Vacancy-assisted silicon migration in W2C (P-31m) (replacing tungsten, with a tungsten-site vacancy as its partner) was studied in r²SCAN, where its QTAIM (Bader) net atomic charge of Si at the saddle point equals 1.03 e, its magnetic moment of Si at the transition state equals 0.0 μB, its relaxation volume ΔV_rel at the transition state equals -4.4 Å³, its minimum Si-C distance at the transition state equals 2.00 angstrom and its minimum Si-W distance at the transition state equals 2.47 angstrom.
Within PBEsol on r²SCAN+rVV10 geometries, bulk body-centred tetragonal (P42/mnm) AlN (remark: not checked against measurements) is found to have an energy difference ΔE relative to the bulk P63mc wurtzite polymorph of 76.8 meV per cation.
Within r²SCAN+rVV10, ZrO2:Ca (Pca2₁, 3.12% cation-site substitution, 1.56% of O sites vacant for charge balance) (ε = 0% (biaxial), (111) film, Zr31CaO63 SQS supercell, uniform P reversal, oxygen moving across the cation planes via a Pbcm structure) (remark: not checked against measurements) is found to have an energy barrier for polarization reversal of 133.4 meV per formula unit, a ΔE between final and initial polarization states, E_final − E_initial, with dopants kept on their original sites of -0.1 meV per formula unit, a half of the polarisation reversal 2P_s along the c-axis of 65.3 μC/cm2 and an out-of-plane spontaneous polarization of 38.1 μC/cm2.
the second transition state in the aqueous cleavage of the Si-Cl bond of SiCl3-Cl by acid hydrolysis with H3O⁺ (3 further explicit waters, etchant at 1 mol/L, associative path; at this point: Si-Cl breaks and 2 H transfers) was studied in ωB97M-V/SMD//B3LYP-D4, where its WBI of the Si–Cl bond to the leaving group equals 0.56, its IAO net charge q(Si) of the central atom equals 1.28 e and its net atomic charge of the leaving Cl from IAO population analysis equals -0.49 e.